First-principles data

The reaction Ru(EtCp)2 → C14H17Ru* + H* (by C-H scission; Ru(EtCp)2 = bis(ethylcyclopentadienyl)ruthenium) at a full inhibitor layer of benzenethiol (bound by PhSH → C6H5S* + ½ H2; 1.9 per nm²) on clean (0001) facet of Ru (1.57 nm² supercell, gas pressure 10 Pa) was studied in transition-state theory on r2SCAN+rVV10 (remark: not checked against measurements; the inhibitors move aside, over an unknown barrier; with estimated vibrations), where its Arrhenius activation energy of the reaction from the adsorbed state (250 °C) equals 0.84 eV, its log10 of the prefactor of the reaction from the adsorbed state in s⁻¹ (250 °C) equals 12.8, its log10 of the rate constant of the reaction from the adsorbed state in s⁻¹ (250 °C) equals 4.8, its log10 of the reverse rate constant in s⁻¹ (250 °C) equals 11.3 and its log10 of the reaction probability per collision (250 °C) equals -6.8. Within transition-state theory on r2SCAN+rVV10, the reaction Ru(acac)3 → C15H20O6Ru* + H* (by C-H scission; Ru(acac)3 = tris(acetylacetonato)ruthenium) on clean (110) facet of W (1.48 nm² supercell, gas pressure 10 Pa) (remark: this method missed its lab check on sticking probabilities; a lower path may exist; crowded by its periodic images) is found to have a log10 of the reverse rate constant in s⁻¹ (250 °C) of 2.2 and a log10 of the reaction probability per collision (250 °C) of 0.0. Within transition-state theory on HSE06-D3(BJ)//r2SCAN+rVV10, the reaction CoCp(CO)2 → Co(C5H5)(CO)* + CO (CoCp(CO)2 = dicarbonyl(cyclopentadienyl)cobalt) at a full inhibitor layer of acetic acid (bound by AcOH + OH* → C2H3O2* + H2O; 0.7 per nm²) on methylated amorphous SiO2 (a model of SiOCH), with 2.8 Si-CH3 and 1.4 OH per nm² (1.45 nm² cell, gas at 10 Pa) (remark: not checked against measurements; its electronic state is in doubt; one patch of a glass that a learned potential made; the slab may have a lower form; with estimated vibrations) is found to have a Arrhenius activation energy of the reaction from the adsorbed state (250 °C) of 1.80 eV, a log10 of the rate constant of the reaction from the adsorbed state in s⁻¹ (250 °C) of -4.8, a log10 of the reverse rate constant in s⁻¹ (250 °C) of 12.2 and a log10 of the reaction probability per collision (250 °C) of -15.8. Within transition-state theory on HSE06-D3(BJ)//r2SCAN+rVV10, the reaction Ru(tmm)(CO)3 → Ru(tmm)(CO)2* + CO (Ru(tmm)(CO)3 = tricarbonyl(trimethylenemethane)ruthenium) on clean, unfunctionalized surface of amorphous HfO₂ (1.19 nm² supercell, gas pressure 10 Pa) (remark: r2SCAN+rVV10 missed its lab check on sticking probabilities; one patch of a glass that a learned potential made; the adsorbed molecule has a nearly broken bond) is found to have a log10 of the net rate per site in s⁻¹, ignoring competing reactions (150 °C) of -4.4, a log10 of the net rate per site in s⁻¹, ignoring competing reactions (250 °C) of -3.6, a log10 of the net rate per site in s⁻¹, ignoring competing reactions (350 °C) of -3.2 and a log10 of the net rate per site in s⁻¹, ignoring competing reactions (450 °C) of -2.8. Within transition-state theory on optB88-vdW//r2SCAN+rVV10, the reaction Mo(CO)6 → Mo(CO)5* + CO* at a full inhibitor layer of 1,3-dimethylimidazol-2-ylidene (bound by IMe → C5H7N2* + ½ H2; 3.4 per nm²) on bare TiN(100) surface (1.78 nm² supercell, gas pressure 10 Pa) (remark: not checked against measurements; an unconfirmed saddle; its electronic state is in doubt; the adsorbed precursor is ionized, so this holds only at about one per cell; with estimated vibrations) is found to have a Arrhenius activation energy of the reaction from the adsorbed state (250 °C) of 0.54 eV, a log10 of the rate constant of the reaction from the adsorbed state in s⁻¹ (250 °C) of 5.4 and a log10 of the forward rate per site in s⁻¹, ignoring the reverse reaction (250 °C) of 1.8. The reaction MoO2(acac)* + H2 → MoHO2* + Hacac on amorphous Si3N4 with 4.3 NH2 and 4.3 NH per nm², carrying the product of N-H* + MoO2(acac)2 → N-MoO2(acac)* + Hacac (2.33 nm² cell) was studied in HSE06-D3(BJ)//r2SCAN+rVV10 (remark: not checked against measurements; its edge-sharing tetrahedra may be unusually reactive; one patch of a glass that a learned potential made; the precursor's own reaction is doubtful; the reference surface relaxed to a lower form; the slab has a lower form), where its activation barrier (from the adsorbed state) equals 1.41 eV, its transition-state energy (relative to the separated reactants) equals 1.33 eV, its reaction energy (from the separated reactants to the adsorbed products) equals 0.91 eV, its reaction energy (from the separated reactants to the separated products) equals 1.21 eV and its desorption energy of the gaseous product equals 0.30 eV. Within r2SCAN+rVV10, the reaction [C3H4F3S]* + HfCl4 → Cl* + [C3H4F3S]HfCl3 at a full inhibitor layer of CF3C2H4SH (bound by CF3C2H4SH → C3H4SF3* + ½ H2; 6.1 per nm²), less one molecule per cell, on clean (111) facet of Cu (cell footprint 1.48 nm²) (remark: not checked against measurements; from a constrained structure, not a true saddle; the reference layer relaxed to a lower form) is found to have a transition-state energy (relative to the separated reactants) of 1.56 eV and an activation barrier (from the adsorbed state) of 2.00 eV. MoCl5 adsorbed on a full inhibitor layer of 3-hexyne (bound by hexyne + H* → C6H11*; 2.7 per nm²), less one molecule per cell, on amorphous WO3 with 4.1 OH per nm² (a model of tungsten's native oxide) (1.46 nm² cell, gas at 10 Pa) was studied in transition-state theory on HSE06-D3(BJ)//r2SCAN+rVV10 (remark: not checked against measurements; one patch of a glass that a learned potential made; with estimated vibrations), where its log10 of the equilibrium fractional coverage by the intact molecule, ignoring reactions (400 °C) equals -7.3. The reaction [O]* + Mo(cht)(CO)3 → [O]Mo(cht)(CO)2* + CO (Mo(cht)(CO)3 = tricarbonyl(cycloheptatriene)molybdenum) at a full inhibitor layer of acetic acid (bound by AcOH → C2H3O* + O* + ½ H2; 3.9 per nm²) on clean (110) facet of Mo (1.54 nm² supercell, gas pressure 10 Pa) was studied in transition-state theory on r2SCAN+rVV10 (remark: not checked against measurements; from a constrained structure, not a true saddle; with estimated vibrations), where its Arrhenius activation energy of the reaction from the adsorbed state (250 °C) equals 1.07 eV, its log10 of the prefactor of the reaction from the adsorbed state in s⁻¹ (250 °C) equals 9.7, its log10 of the rate constant of the reaction from the adsorbed state in s⁻¹ (250 °C) equals -0.6 and its log10 of the reaction probability per collision (250 °C) equals -12.7. The reaction PH2(tBu) → PH2* + tBu* (PH2(tBu) = (tert-butyl)phosphine) on bare (100)-oriented Ge surface reconstructed into a p(2×2) pattern of tilted dimers (cell footprint 1.28 nm²) was studied in optB88-vdW//r2SCAN+rVV10 (remark: r2SCAN+rVV10 missed its lab check on barriers; a higher saddle may lie on the way; a lower path may exist; a structure isn't fully relaxed; an approximate top, which may be no true saddle), where its activation barrier (from the adsorbed state) equals 1.86 eV and its transition-state energy (relative to the separated reactants) equals 0.51 eV. Within transition-state theory on optB88-vdW//r2SCAN+rVV10, the reaction acetone → acetone* (bound by its C and its O, with one of the surface's OH pulled off it and onto the C in the product's settled form) on a-Al₂O₃ slab with 7.2 surface OH per nm² (1.11 nm² supercell, gas pressure 10 Pa) (remark: r2SCAN+rVV10 missed its lab check on sticking probabilities; a lower path may exist; includes a surface proton's move; one patch of a glass that a learned potential made; the product can fall back, so it assumes a further step that takes 1 s; the slab has a lower form) is found to have a log10 of the net rate per site in s⁻¹, ignoring competing reactions (150 °C) of -7.8, a log10 of the net rate per site in s⁻¹, ignoring competing reactions (250 °C) of -9.2, a log10 of the net rate per site in s⁻¹, ignoring competing reactions (350 °C) of -10.2 and a log10 of the net rate per site in s⁻¹, ignoring competing reactions (450 °C) of -10.9. Dimethylbis(methylcyclopentadienyl)hafnium adsorbed on Ru(0001) surface covered by disordered RuO₂ with 3.8 OH/nm² (Ru native-oxide model) (cell footprint 1.57 nm²) was studied in rev-vdW-DF2//r2SCAN+rVV10 (remark: not checked against measurements; its electronic state is in doubt; one patch of a glass that a learned potential made), where its molecular adsorption energy (negative if bound) equals -1.08 eV.